{"compound": "NaLiAlGe (sodium lithium aluminum germanide)", "space_group": "#164", "method": "r2SCAN meta-GGA", "theoretical density [g/cm^3]": 2.78, "energy above the convex hull of competing phases [meV atom⁻¹]": 29, "energy of cohesion [eV per atom]": 2.78, "DOS(E_F) [per eV per atom]": 0.06}